1. SrSO4 (space group P6422), at 300 K: r2SCAN meta-GGA lattice thermal conductivity (c) 4.7 W/(m K); vs expt.: SrSO4 (celestite, Pnma): thermal conductivity = 1.88 W/(m K) (single crystal, 273 K, crystal orientation unknown)